r2SCAN+rVV10 gives cubic AgSbF6(100) on cubic NaF(100) a work of separation of 0.411 J/m², a shortest distance across of 2.30 Å and an interface dipole of 0.442 eV. r²SCAN predicts that the interface between Zr3Bi and amorphous Al2O3 (remark: a learned potential made the glass) has a work function of the parted electrode of 3.61 eV and a unrelaxed work of separation of 1.29 J/m². r2SCAN+rVV10 gives hexagonal Nb2GaC(0001) on rhombohedral MoB2(10-14), lattice match 2 a work of separation of 5.08 J/m², a shortest distance across of 2.32 Å and a contact potential of 0.0910 eV. r²SCAN gives YO (Fm-3m) a magnetic moment of 0.00 μB/atom. HSE06 + spin-orbit coupling predicts that the MgS0.4375Se0.5625/Hg0.0625Zn0.9375Se0.875Te0.125 heterojunction on a (001) GaAs substrate has an electron barrier from the first layer into the second of -0.558 eV, a hole barrier from the first layer into the second of -1.32 eV, a calculated first layer's gap of 3.72 eV and a calculated second layer's gap of 1.85 eV. r2SCAN+rVV10 with HSE06 band edges predicts that a tetragonal AgAuF4(100)/tetragonal Cu2CdSnS4(001) junction has a valence offset (film less substrate) of -1.28 eV and a conduction offset (film less substrate) of -0.0509 eV. r2SCAN+rVV10 gives P4/mmm SrNb4O6(001) on I4/mmm TiAl3(001) a work of separation of 1.84 J/m², a shortest distance across of 1.99 Å and a contact potential of -1.14 eV. r2SCAN+rVV10 gives In(101) on Zr-ended CaZrO3(010) (orthorhombic perovskite structure) a spacing of 2.57 Å.